First-principles data

With PET-OMat-S (machine-learned potential), we obtain for Mn4Pd4Ge (I4/mmm) (remark: not the ground state; without LO-TO splitting) a maximum zone-center phonon frequency (no LO-TO splitting) of 242 cm-1.